Calculated properties

- amorphous In-Zn oxide (In:Zn = 1:2), O atom (bonded to 1 In and 3 Zn; 2.64 Å from the defect) at an O vacancy with two H 4.1 and 4.2 Å away (charge 0; as two H on metals; the missing O was bonded to 4 In; the metals nearest to the vacant site are In at 2.3 Å, In at 2.6 Å, In at 2.6 Å, In at 2.8 Å and Zn at 3.0 Å): HSE06 on r²SCAN geometries (remark: such values missed their lab check; a learned potential made the glass; the sign means little, as η is near 1) ¹⁷O quadrupolar coupling constant C_Q -1.98 MHz
- diamond-cubic Ge in Fd-3m, C on Ge's site next to C on Ge's site, net spin 0 μB at charge -2 and 1 μB at charge -3, in a metastable form at charge -2: HISS (remark: a lower electronic state was found; the pair isn't bound at some charges; such values missed their lab check) PL FWHM (0 K, hole capture, initial charge -3) 0.13 eV
- Si in P63/mmc, hexagonal-diamond structure, in shear on (0001) along [2-1-10], other stresses relaxed: RPBE τ_true at shear strain γ = 1.4% 0.69 GPa, τ_true at shear strain γ = 3.5% 1.73 GPa, τ_true at shear strain γ = 7% 3.42 GPa, τ_true at shear strain γ = 10.5% 5.05 GPa, τ_true at shear strain γ = 14% 6.54 GPa, τ_true at shear strain γ = 17.5% 7.76 GPa
- reaction AlH(CH₃)₂ + (CH₃)₂NNH₂ → AlH(CH₃N(CH₃)NH)(CH₃) + CH₄ in the gas phase: ωB97M-V//ωB97X-D3(BJ) (remark: this method missed its lab check on activation energies) H(TS) − H(separated reactants) at 298 K on the singlet (S = 0) surface 11.2 kJ/mol
- β-Si₃N₄(101̄0) slab capped with 4.5 NH₂/nm² and 4.5 NH/nm², etch step (*N)3SiF + HF(g) → (*N)2SiF2 + *NH (HF breaking the Si-N back bond), 1.32 nm² cell: r²SCAN+rVV10 (remark: charges from the smooth valence density) Bader charge on the reacting N in the TS -2.17 e, Bader charge on the reacting Si in the TS 3.11 e, Bader charge on the reacting F in the TS -0.80 e, Bader charge on the reacting H in the TS 0.59 e
- H₃PO₄-mediated aqueous cleavage of the Si-O bond, deposited-SiO₂ cluster model Si(OH)₃-OC(O)CH₃, 3 further explicit waters, etchant at 1 mol/L, associative path: ωB97M-V/C-PCM//B3LYP-D4 (remark: this method missed its lab check) Gibbs free energy of association of the separated reactants into the reactant complex at 25 °C 10.4 kJ/mol, ΔG of TS1 for Si-O bond formation at 25 °C with respect to the separate reactants 29.1 kJ/mol, ΔG(INT) vs. separated reactants (adduct, 25 °C) 22.9 kJ/mol, G(product complex) − G(separated reactants) at 25 °C -15.3 kJ/mol
- Ni(CH₂CHCH₂)₂* → Ni(CH₂CHCH₂)(CH₂CCH₂)* + H* over Si-terminated NiSi₂(111) in the presence of 5.2 CH₃ per nm², 1.15 nm² cell: rev-vdW-DF2 (remark: this method missed its lab check on clean surfaces' barriers; the surface itself rearranges) activation barrier relative to the adsorbed reactant 1.62 eV, transition-state energy referenced to the vapor-phase reactant 0.00 eV
- amorphous indium zinc oxide with an atomic In:Zn ratio of 1:1, Zn atom (bonded to 4 O; 3.26 Å from the defect) at interstitial H (charge -1; as a hydroxyl; nearest metals In at 2.2 Å, Zn at 2.3 Å, Zn at 2.3 Å, Zn at 2.5 Å and Zn at 2.8 Å): DFT (r2SCAN) (remark: not checked against measurements; a learned potential made the glass; it may ionize in a larger cell; metals trap two of the electrons, and in HSE06 such forms are almost never as stable as charge +1; without the cell's charged background, about 0.2 eV higher per unit of positive charge; with the core hole its sign may differ) initial-state contribution to the Zn 1s binding energy shift from the average over Zn atoms in the defect-free film 0.58 eV, change in the atom's initial-state Zn 1s binding energy on introducing the defect -0.08 eV
- amorphous indium gallium oxide with an atomic In:Ga ratio of 2:1, O atom (neighbours Ga at 1.85 Å (which has 4 O), In at 2.22 Å (6 O), In at 2.33 Å (6 O), In at 2.38 Å (6 O)), defect-free, quenched sample 7, 1 eV broadening, energy scale calibrated to ZnO's measured peak: r²SCAN with a full core hole (remark: such values missed their lab check; a learned potential made the glass) leading-edge position of the O K-edge XAS at σ_abs = 0.25 Mb 531.95 eV, O K-edge absorption centroid position in the 528–548 eV window 538.09 eV, O K-edge XAS peak position (1st of 2 peaks) 534.1 eV, photon energy of O K-edge absorption peak 2 of 2 537.1 eV
- AlH(CH₃)₂(ads) → Al(CH₃)₂(ads) + H(ads) on Al₃Ta(110) (Al termination, Ta precoverage 17.9 nm⁻²), 1.4 nm² cell: optB88-vdW//rev-vdW-DF2 (remark: the same calculation in rev-vdW-DF2 missed its lab check on clean surfaces' barriers; it may split as it lands) activation barrier relative to the adsorbed reactant 0.20 eV
- silanol-terminated SiO₂(101) in the α-cristobalite structure, αOH = 4.9 OH/nm² (single silanols only), reaction O-WF5* + AlMe3 → O-WMeF4* + AlMe2F (ligand swap with a co-reactant; following O-H* + WF6 → O-WF5* + HF; the grafted W is bonded to one O of the surface), 1.63 nm² cell: HSE06-D3(BJ)//r²SCAN+rVV10 (remark: not checked against measurements; a higher saddle may lie on the way; a lower path may exist) activation energy from the adsorbed state 0.97 eV, ETS relative to separated reactants -0.11 eV, Eb,rev referenced to the adsorbed products 0.48 eV
- 4H-SiC in P63mc, Al on Si's site next to B on Si's site, 4H polytype, charge 0, on the Si site with 4 C at 1.88 to 1.89 Å and the Si site with 4 C at 1.89 to 1.90 Å, atom: Al with 4 C at 1.97 to 2.05 Å, part of the defect: DFT (r2SCAN) QTAIM atomic charge of Al in the ground state 2.29 e
- GaAl7N8 in Cm, Pt on Ga's site, an ordered alloy: r²SCAN with HSE06 band edges (remark: spin-orbit coupling matters here, and is left out; less sure for a partly filled d or f shell; the host's gap may be too narrow) (+2/+1) CTL above the VBM 0.78 eV, (+2/+1) CTL below the CBM 4.45 eV, (+1/0) CTL above the VBM 1.71 eV, (+1/0) CTL below the CBM 3.52 eV, (0/-1) CTL above the VBM 2.99 eV, (0/-1) CTL below the CBM 2.24 eV
- interstitial H at the interface between SiO₂ and Si₀.₇₅Ge₀.₂₅(001) strained to the Si lattice, 0.9 Å into the amorphous SiO2 from interface 2, bonded to 1 O at charge +1, bonded to 1 Si at charge -1, Fermi level at the VBM of Si0.75Ge0.25, against H2 molecules: HISS (remark: one site in one model; a lower state of another sort isn't counted; not checked against measurements) formation energy of the defect with charge q = -1 2.29 eV
- bare TiN(100) surface, Cl atom (in Cl2Si; bonded to Si, and to Ti of the surface; one of 2 alike) of the adsorbed product of the step SiCl3* → SiCl2* + Cl* (earlier: Si2Cl6 dissociates at its bond to SiCl3; SiCl3 = trichlorosilyl), coverage 0.86 per nm²: RPBE ΔSCF on r²SCAN+rVV10 geometries (remark: not checked against measurements; the program warned about the relaxation's electronic state; the product may have lower forms) Cl 2p3/2 binding energy shift relative to Cl bonded to Si in gas-phase Si₂Cl₆ (work function of the adsorbate-free surface added) -3.97 eV
- SiH₄ on δ-Ni₂Si(100) in the b < a < c setting, Ni-terminated, precovered with CH₂CHCH₂ (2.9 nm⁻²), 1.05 nm² cell: rev-vdW-DF2 (remark: the layer rearranges into a higher form than its reference, and a lower one may exist) net QTAIM charge on the adsorbate -0.06 e, ΔWF on adsorption 0.05 eV, highest unscaled harmonic adsorbate frequency ω_max 2145 1/cm
- Si₂Cl₆* on Si-terminated tetragonal MoSi₂(112) with I* preadsorbed at 4.8 nm⁻², 1.24 nm² cell: RPBE//rev-vdW-DF2 (remark: the same calculation in rev-vdW-DF2 missed its lab check on clean surfaces) ΔE_ads (negative for stable adsorption) 0.22 eV, ΔΔE_ads vs. clean surface (positive = weaker binding) -0.16 eV
- Ru in P6₃/mmc, periodically ordered alloy containing 1 W_Ru per 16 Ru lattice sites, neutral Ru15W cell of symmetry P-6m2, in tension along [0001], other stresses relaxed: DFT (PBEsol) (remark: not checked against measurements; earlier instabilities weren't tested; the pure host has one before its peak) ideal tensile strength (ITS, first local maximum in true stress) 47.4 GPa, engineering strain corresponding to the ideal tensile strength 11.2 %
- amorphous indium zinc oxide with an atomic In:Zn ratio of 2:1, O atom (bonded to 3 In and 1 Zn; 3.12 Å from the defect) at an O vacancy holding one H (charge +1; as H on metal; the missing O was bonded to 3 In and 1 Zn; nearest metals In at 2.1 Å, In at 2.2 Å, In at 2.5 Å, Zn at 2.7 Å and In at 3.6 Å): DFT (r2SCAN) (remark: not checked against measurements; a learned potential made the glass; includes a lasting rearrangement of the glass; without the cell's charged background, about 0.2 eV higher per unit of positive charge; with the core hole its sign may differ) initial-state contribution to the O 1s binding energy shift from the average over O atoms in the defect-free film 0.17 eV, change in the atom's initial-state O 1s binding energy on introducing the defect 0.02 eV
- an extra Sb atom in amorphous Ru80P20, relaxed from the largest voids, mean over sites: DFT (r2SCAN) (remark: not checked against measurements; a learned potential made the glass) solution energy with respect to elemental bulk Sb 0.99 eV
- the gas-phase ion-pair formation e⁻ + GeH2(NMe2) → GeH2⁻ + NMe2⁺ (rearranged) + e⁻: ωB97M-V//ωB97X-D3(BJ) (remark: not checked against measurements) thermochemical reaction threshold ΔE(0 K) 6.75 eV
- H interstitial defect in a-In-Ga-Sn-Zn-O (In:Ga:Sn:Zn = 2:1:1:2 at.), charge -1, as a hydroxyl whose O is bonded to In at 2.25 Å, Ga at 2.26 Å, Zn at 2.27 Å, with the next O 2.3 Å from H: DFT (r2SCAN) (remark: a learned potential made the glass; this method's wavenumbers just missed their lab check) harmonic O–H stretch wavenumber 3608 1/cm, d(O–H) 0.972 Å, net charge on H by Bader partitioning 0.57 e
- bixbyite Y₂O₃(111) fluorinated to 3.1 bridge-bonded F atoms nm⁻², O atom (in C2H3O2; bonded to C, and to Y of the surface) of reacted acetic acid (split into C2H3O2 (on Y) and H (on O)), coverage 0.52 per nm²: r²SCAN ΔSCF on r²SCAN+rVV10 geometries (remark: its lab check passed, but had no case like this; other products may be lower) O 1s BE (vs. E_vac of the adsorbate-free surface, one-point calibration to experiment) 536.78 eV, O 1s chemical shift referenced to the substrate's own O 1s line 2.81 eV, O 1s core-level shift excluding final-state screening, relative to the same line of the substrate 1.54 eV, final-state term of ΔEB(O 1s) relative to the substrate peak 1.27 eV
- ZnO (wurtzite), Sc content 12.5% of cation sites, compensating cation vacancies 6.25% of cation sites, stress-free, one quasi-random Zn39Sc6O48 cell: DFT (r2SCAN) (remark: not checked against measurements) kt² 14.4 %